First-principles data

DFT (r2SCAN) run on LaMg11Rh (C2/m) finished: modulus of rigidity = 25 GPa, elastic modulus (E) = 64 GPa
DFT (r2SCAN) run on Ge₂In₂O₇ (Fd-3m, No. 227) finished: κL along the highest-κ direction at room temperature (r2SCAN, BTE) = 2.54 W/m·K